DFT results

K2SeBr6 [Fm-3m]
functional: PBE
remark: doubtful
reciprocal of the direction-averaged inverse hole effective mass: 1.155 m₀

CuHfF₆ [P1̄, triclinic], +4.5% [100]/[010] shear strain
functional: PBEsol
density of states within about 0.2 eV of the Fermi energy: 0.818 states/eV per atom
strain energy: 3.149 meV atom⁻¹

LaInO₃ [P3m1, trigonal]
functional: LDA
formation enthalpy: -2.73 eV atom⁻¹

HfGe₃Si₂N₈ [Pm, monoclinic]
functional: MACE-MPA-0 (machine-learned potential)
cell volume per atom: 12.6 Å³ per atom

Sr₂SnZrO₆ [Amm2, orthorhombic]
functional: PBE
remark: doubtful
reciprocal of the direction-averaged inverse hole effective mass: 1.387 m₀

Fe4CoPdNi2 [Amm2], +3% biaxial strain in the (001) plane
functional: PET-OMat-S (machine-learned potential)
strain energy: 14.85 meV atom⁻¹
average in-plane stress (σ_xx + σ_yy)/2 (tensile > 0): 6.576 GPa

CdZnGe₄O₁₀ [Amm2, orthorhombic], -2.4% equibiaxial strain in (001)
functional: LDA
remark: doubtful: it relaxed to a cell whose proportions differ from the given one's by over 8%
cell volume per atom: 10.7 Å³ per atom

SnHfO₃ [R3̄, rhombohedral]
functional: LDA
reciprocal of the direction-averaged inverse hole effective mass: 0.531 m₀